First-principles data

With DFT (r2SCAN), we obtain for TaMo4 [I4/m] (+3.6% biaxial strain in the (001) plane, other dimensions held) a density of states within about 0.2 eV of the Fermi energy of 0.478 states/eV per atom, a total energy per atom referenced to zero strain of 73.39 meV/atom and an average in-plane stress (tensile positive) of 18.75 GPa.

With revTPSS, we obtain for Hf<sub>2</sub>V<sub>3</sub>Cu [R-3m] a density of states within about 0.2 eV of the Fermi energy of 1.101 states/eV per atom.

Calculations on YRhBC [P4/nmm] with DFT (r2SCAN) yield a density of states within about 0.2 eV of the Fermi energy of 0.379 states/eV per atom.

Calculations on HfNbMo<sub>2</sub> [Pm] (on the lattice of TiNbMo2) with OFR2 yield a density of states within about 0.2 eV of the Fermi energy of 0.916 states/eV per atom and an average band velocity magnitude at E<sub>F</sub> of 4.708 10⁵ m/s.

Calculations on Sr3ZnIn2 [P4/mmm] (on the lattice of Sr3MgIn2) with DFT (r2SCAN) yield a density of states within about 0.2 eV of the Fermi energy of 0.620 states/eV per atom, a direction-averaged Drude plasma frequency of 4.993 eV, an intraband plasma energy for polarisation parallel to the basal plane of 5.030 eV, a bare c-axis plasma frequency ω<sub>p</sub>,c of 4.918 eV, a ρ × λ (directional average) of 15.02 10⁻¹⁶ Ω m² and a product of resistivity and electron mean free path in the ab plane of 14.95 10⁻¹⁶ Ω m².

With hybrid DFT (HSE06), we obtain for La2GaAl2Ge [P-6m2] (+1% biaxial strain in the (0001) plane, other dimensions held) a density of states within about 0.2 eV of the Fermi energy of 0.367 states/eV per atom, a total energy per atom referenced to zero strain of 3.158 meV/atom and an average in-plane stress (tensile positive) of 2.034 GPa.

Calculations on Ti<sub>2</sub>NbAl<sub>5</sub> [Pmmm] with MS-B86bl yield a density of states within about 0.2 eV of the Fermi energy of 0.414 states/eV per atom.

With WC, we obtain for V2MoRe [F-43m] a density of states within about 0.2 eV of the Fermi energy of 0.491 states/eV per atom and an average band velocity magnitude at E<sub>F</sub> of 5.679 10⁵ m/s.

Calculations on Ca<sub>2</sub>ScC<sub>3</sub> [Immm] (on the lattice of Ca2ScO3) with hybrid DFT (HSE06) yield a density of states within about 0.2 eV of the Fermi energy of 0.582 states/eV per atom.

Calculations on V<sub>3</sub>Au<sub>5</sub> [Amm2] with DFT (r2SCAN) yield a density of states within about 0.2 eV of the Fermi energy of 0.783 states/eV per atom, a spin polarisation of the electronic states near the Fermi level of 32.65 % and a maximum local spin moment of 2.228 Bohr magnetons.

Calculations on TaCrC [P3m1] (+1.5% biaxial strain in the (11-20) plane) with hybrid DFT (HSE06) yield a density of states within about 0.2 eV of the Fermi energy of 0.304 states/eV per atom, an average band velocity magnitude at E<sub>F</sub> of 5.353 10⁵ m/s, a total energy per atom referenced to zero strain of 9.170 meV/atom and an average in-plane stress (tensile positive) of 8.321 GPa.

With DFT (r2SCAN), we obtain for CuNiP [F-43m] a density of states within about 0.2 eV of the Fermi energy of 0.549 states/eV per atom, an average band velocity magnitude at E<sub>F</sub> of 6.746 10⁵ m/s, a direction-averaged Drude plasma frequency of 7.400 eV and a ρ × λ (directional average) of 6.279 10⁻¹⁶ Ω m².

With DFT-PBEsol, we obtain for PdAg2Sn4 [R-3m] a density of states within about 0.2 eV of the Fermi energy of 0.428 states/eV per atom.

Calculations on CoW [Pm-3m] (on the lattice of CoFe) with DFT (r2SCAN) yield a density of states within about 0.2 eV of the Fermi energy of 0.696 states/eV per atom, a spin polarisation of the electronic states near the Fermi level of 12.80 % and a maximum local spin moment of 1.655 Bohr magnetons.

Calculations on Co2C [Pnnm] (+2.4% uniaxial strain along [100]) with OFR2 yield a density of states within about 0.2 eV of the Fermi energy of 1.014 states/eV per atom, a total energy per atom referenced to zero strain of 3.300 meV/atom and an applied uniaxial stress (σ > 0 for tension) of 4.964 GPa.

With BEEF-vdW, we obtain for VW<sub>2</sub> [I4/mmm] a density of states within about 0.2 eV of the Fermi energy of 0.474 states/eV per atom and an average band velocity magnitude at E<sub>F</sub> of 6.489 10⁵ m/s.